When tetragonal P42/nmc Hf₀.₅Zr₀.₅O₂ with Ge substituting 18.8% of the cations (stress-free, one quasi-random Hf13Zr13Ge6O64 cell) is calculated with PBEsol (remark: not checked against measurements; the tetragonal cell is distorted, and is tetragonal only on average), the mean electronic dielectric constant is 5.18.
We ran LDA on r²SCAN geometries on slip by 1/2[11̄0] on the (111) plane in carbon (Fd3̄m) (in the shuffle set, with 2×10²⁰ free electrons per cm³) (remark: not checked against measurements) and found that its unstable SFE with both in-plane and out-of-plane relaxation is 8881 mJ/m².
When an In atom (bonded to 6 O at 2.09 to 2.27 Å) in amorphous In-Ga-Zn-O (In:Ga:Zn = 2:2:1) (defect-free, quenched sample 5) is calculated with LAK on r²SCAN geometries (remark: such values missed their lab check, which had only other elements; a learned potential made the glass), the ¹¹⁵In nuclear quadrupole coupling constant (C_Q) is 154 MHz.
We ran r²SCAN+rVV10//rev-vdW-DF2 on the elementary step CH₃N(CH)CH₃* → CH₃N(C)CH₃* + H* at the Al/Co-terminated (110) surface of CoAl (remark: the same calculation in rev-vdW-DF2 missed its lab check; the saddle is mainly another motion than the bond's breaking; the slab's lower magnetic state isn't used) and found that its E_a from the adsorbed reactant is 0.06 eV.
When Ca and Zr co-doped wurtzite AlN (8.33% and 8.33% of cation sites, respectively) ((0001) film at -1% biaxial strain, one quasi-random Al40Ca4Zr4N48 cell) is calculated with LDA (remark: the same calculation in HSE06 missed its lab check), the calculated bandgap (counting any defect levels) is 2.24 eV.
When a substitutional Ru impurity at the Al site in YAl₃N₄ (Cm) (an ordered alloy, on the 2a site with 4 N neighbours at a mean 1.95 Å) is calculated with r²SCAN with HSE06 band edges (remark: less sure for a partly filled d or f shell; a charge may not be stable; the host's gap may be too narrow), the transition level ε(-/2-) measured from the VBM is 3.49 eV and the transition level ε(-/2-) measured down from the CBM is 0.22 eV.
When CH₃C(CH₃)O_ads on rhodium (111) is calculated with optB88-vdW//rev-vdW-DF2 (remark: the same calculation in rev-vdW-DF2 missed its lab check on binding energies), the harmonic free energy of adsorption at 10 Pa and 200 °C is 0.46 eV, the harmonic free energy of adsorption at 10 Pa and 300 °C is 0.75 eV and the harmonic free energy of adsorption at 10 Pa and 400 °C is 1.03 eV.
We ran r²SCAN+rVV10 on the reaction O-H* + SiMe(NMe2)3 → O-SiMe(NMe2)2* + HNMe2 (SiMe(NMe2)3 = tris(dimethylamino)(methyl)silane) on methylated amorphous SiO2 (a model of SiOCH), with 2.8 Si-CH3 and 1.4 OH per nm² (1.45 nm² cell) (remark: one patch of a glass that a learned potential made; the slab may have a lower form) and found that its length of the new Si-O bond in the product is 1.65 Å.
We ran HSEsol on the In vacancy next to a substitutional Hf impurity at the In site in IGZO (P2/m) (with its cations ordered, in its lowest form at each charge) (remark: not checked against measurements) and found that its relaxation volume (charge state -2, electron reservoir at the VBM) is -0.2 Å³, its relaxation volume in charge state -2 with the Fermi level at the conduction band minimum is -7.5 Å³, its linear strain dependence of the formation energy under in-plane biaxial tension on (001), defect charge -2, Fermi level pinned at the valence band edge is -5 meV/% and its strain sensitivity of the charged-state formation energy at the VBM, q = -2, uniaxial tensile stress along [100], signed per unit tensile strain is 8 meV/%.
We ran scalar-relativistic Hartree-Fock on a pair of neutral Si and Mn atoms in vacuum (lowest electronic state found, spin-unrestricted) (remark: unlike r2SCAN's) and found that its number of spin-up minus spin-down electrons with the atoms 0.7 Å apart is 3, its number of spin-up minus spin-down electrons with the atoms 0.8 Å apart is 3, its number of spin-up minus spin-down electrons with the atoms 0.9 Å apart is 3, its number of spin-up minus spin-down electrons with the atoms 1 Å apart is 5, its number of spin-up minus spin-down electrons with the atoms 1.1 Å apart is 5 and its number of spin-up minus spin-down electrons with the atoms 1.2 Å apart is 5.
We ran PBE0-D3(BJ)//ωB97X-D3(BJ) on the gas-phase dissociative electron attachment e⁻ + NiCp(OH) → NiCp + OH⁻ (remark: not checked against measurements) and found that its thermochemical reaction threshold ΔE(0 K) is 2.44 eV.
We ran scalar-relativistic LDA on an isolated pair of neutral In and Pb atoms (lowest electronic state found, head-on collision, by centre-of-mass energy) (remark: not checked against measurements; lacks spin-orbit coupling, which matters here) and found that its turning-point distance for a collision energy of 1 eV is 2.091 Å, its turning-point distance for a collision energy of 3 eV is 1.979 Å, its turning-point distance for a collision energy of 10 eV is 1.782 Å, its turning-point distance for a collision energy of 30 eV is 1.551 Å and its turning-point distance for a collision energy of 100 eV is 1.280 Å.
When an O vacancy with added H near the interface of amorphous Al2O3 on amorphous InGaZn4O7 (2.2 Å into the amorphous InGaZn4O7 from interface 1) is calculated with HSE06 (remark: one site in one model; the passivant doesn't stay bonded at the defect; this method missed its lab check), the isotropic HFCC (67Zn) of the atom with the largest spin population, charge state +2 is 144.0 MHz.
We ran r²SCAN + transition-state theory with r²SCAN vibrations on the Ti vacancy in titanium disilicide (Cmcm) (remark: this method missed its lab check on diffusion in compounds; a lower path may exist) and found that its log10 D_d ∥ c (defect diffusivity in cm²/s, T = 300 °C) is -36.8.
When boron nitride (F4̄3m) (in tension along [110], other stresses relaxed) is calculated with PBEsol (remark: not checked against measurements; in r2SCAN an instability sets in before the peak), the engineering tensile strain at peak stress is 22.5 %.
We ran optB86b-vdW on an antiparallel bilayer of SnS2 in AbC AcB stacking (at -2% biaxial strain, sites lettered from the bottom, anions in capitals) (remark: not checked against measurements; sensitive to the choice of valence shells) and found that its vertical distance between the nearest atomic planes of adjacent layers is 2.994 Å.
When the V_C–H complex in vanadium carbide (Fm3̄m) is calculated with RPBE on rescaled r²SCAN geometries (remark: not checked against measurements; run without spin, though r2SCAN would give the crystal moments), the log₁₀(N_vac/N_host) for a trapped H fraction of 0.5 at T = 100 °C is -23.4, the log₁₀(N_vac/N_host) for a trapped H fraction of 0.5 at T = 400 °C is -12.9 and the log₁₀(N_vac/N_host) for a trapped H fraction of 0.5 at T = 800 °C is -8.1.
We ran transition-state theory on r²SCAN+rVV10 on the reaction [C2H3O2]* + HfI4 → I* + [C2H3O2]HfI3* at a full inhibitor layer of acetic acid (bound by AcOH → C2H3O2* + ½ H2; 7.6 per nm²), less one molecule per cell, on bare Ru(0001) (1.57 nm² cell, gas at 10 Pa) (remark: not checked against measurements; a higher saddle may lie on the way; from a constrained structure, not a true saddle; the top may be a constrained point on the way into the layer; with estimated vibrations) and found that its log₁₀ of the net reaction rate per surface site (s⁻¹) at 150 °C, side reactions ignored is -4.5, its log₁₀ of the net reaction rate per surface site (s⁻¹) at 250 °C, side reactions ignored is -3.9 and its log₁₀ of the net reaction rate per surface site (s⁻¹) at 350 °C, side reactions ignored is -3.4.
We ran r²SCAN-D4//ωB97X-D3(BJ) on the gas-phase ion-pair formation e⁻ + WOCl4(NCMe) → WOCl4⁻ + MeCN⁺ + e⁻ (NCMe: acetonitrile) (remark: not checked against measurements) and found that its thermochemical reaction threshold ΔE(0 K) is 8.99 eV.
We ran a collision-limit estimate on CCSD(T)//PBE0-D3(BJ) with Lindemann falloff on the gas-phase reaction NHCHCHNH → NHCHCHN + H (remark: not checked against measurements) and found that its log10 of the upper limit to the rate constant in s⁻¹ at 300 °C in 100 Pa of N₂ is -17.6.
When the gas-phase dissociative ionization e⁻ + InMe(vinyl) → InMe + C2H3⁺ + 2 e⁻ is calculated with r²SCAN-D4//ωB97X-D3(BJ) (remark: not checked against measurements), the thermochemical reaction threshold ΔE(0 K) is 10.16 eV.
When He_i at a (4,1)-type SF on the (0001) plane in silicon carbide (P6₃mc) (4H polytype, Zhdanov numbers counted towards the Si face, charge 0) is calculated with r²SCAN (VASP) (remark: not checked against measurements), the segregation energy E_seg for the most favourable site at or adjacent to the fault (negative for binding) is -0.009 eV.
We ran PBE0-D3(BJ)//ωB97X-D3(BJ) on the gas-phase dissociation HONO → NO2 + H (parent molecule: nitrous acid) (remark: not checked against measurements) and found that its bond dissociation energy at 0 K is 3.04 eV.
We ran r2SCAN on interstitial N next to interstitial N in wurtzite GaN (P63mc) (charge 0, atom: Ga with 5 N at 1.98 to 2.04 Å, 2.0 Å from the defect) and found that its ground-state partial charge on gallium from Bader analysis is 1.68 e and its change in Ga Bader charge relative to the perfect crystal is 0.07 e.
When trimethylamine adsorbed on amorphous HfO₂ with 6.7×10¹⁴ OH/cm² (1.19 nm² cell) is calculated with rev-vdW-DF2//r²SCAN+rVV10 (remark: not checked against measurements; one patch of a glass that a learned potential made), the molecular ΔE_ads (negative for binding) is -0.99 eV.
When slip by 1/3[1-100] on (0001) in AlN (P63mc) (in the glide set) is calculated with HSE06 on r²SCAN geometries (remark: not checked against measurements), the unstable stacking-fault energy, relaxed only along the normal is 2501 mJ/m² and the GSFE at full slip (normal relaxation only) is 228 mJ/m².
We ran rev-vdW-DF2 on CH3 adsorbed on Al/Sc-terminated Al3Sc(111) precovered with 9.5 C per nm² (1.16 nm² cell) (remark: this method missed its lab check on clean surfaces; the surface itself rearranges; the layer rearranges into a lower form than its reference; an adsorbed state may be short-lived; may include a further rebuilding of the surface) and found that its E_ad (negative = bound) is -2.21 eV and its change in adsorption energy relative to the clean surface (positive = weaker binding) is -0.04 eV.
We ran HSE06 (partly with r²SCAN force constants) + T-matrix and Boltzmann transport on a substitutional P impurity at the Ge site in rutile germanium dioxide (P4₂/mnm) (charge +1, no free-carrier scattering, averaged over directions) (remark: the same calculation in r2SCAN missed its lab check on dopants that give free carriers; the defect's scattering is probably a little low) and found that its defect density threshold for 10% suppression of κ_ph at T = 300 K is 8.1e+19 cm⁻³.
We ran a mean-field microkinetic model on r²SCAN+rVV10//rev-vdW-DF2 (worse than guessing on published processes) on thermal ALD of NiSi2 on Si-terminated NiSi2(111) from NiCp2, then SiH3N(CH3)2 (doses: 10 Pa for 2 s then 100 Pa for 10 s, with 5 s purges) (remark: this model missed its lab check; growth from the precursor alone may be false; the model has no sink for the precursor's carbon, so any that stays limits growth; self-limited growth) and found that its net per-cycle Ni growth at 300 °C is 3.4 atoms/nm², its net per-cycle Si growth at 300 °C is 6.8 atoms/nm², its net per-cycle Ni growth at 400 °C is 3.0 atoms/nm² and its net per-cycle Si growth at 400 °C is 6.0 atoms/nm².
We ran CCSD(T)//ωB97X-D3(BJ) on the reaction C₂H₂(g) + e⁻ → C₂H⁻(g) + H(g) (parent molecule: acetylene) (remark: not checked against measurements) and found that its thermochemical reaction threshold ΔE(0 K) is 2.70 eV.
When a substitutional Y impurity at the Si site in beta-silicon nitride (P6₃/m) (charge -2, spin 1/2, about Cs symmetry, nucleus: Si with 4 N at 1.65 to 1.81 Å, 2.9 Å from the atom with the most spin, mean of 2 alike) is calculated with DD-PBE0 on HSE06 geometries (remark: this charge is never the stable one; the isotropic part lacks core polarization), the Si-29 contact hyperfine constant is -8.37 MHz and the axial component b of the ²⁹Si hyperfine tensor (A∥ = a + 2b) is -12.1 MHz.
When CH₃NCH on Si/Ti-terminated Ti₅Si₃(0001) is calculated with r²SCAN+rVV10//rev-vdW-DF2 (remark: the same calculation in rev-vdW-DF2 missed its lab check; run without spin, with rev-vdW-DF2's change with spin added; the program warned about an electronic state), the formation energy referenced to gas-phase CH₄, NH₃ and H₂ is 0.26 eV.